Formula & System & Theory & Remark & Energy of the final state with respect to the neutral passivated site alone and a free NH3 molecule [eV] \\
\hline
silicon dangling bond with two O back-bonds and one Si back-bond near the SiO2/Si(110) interface & 1.4 Å into the amorphous SiO2 from interface 1, total charge 0, reaction: Si-H + NH3 → Si-NH2 + H2 & r2SCAN+rVV10 & one path at one site in one model; an end point may not be fully relaxed; not checked against measurements & -0.65 \\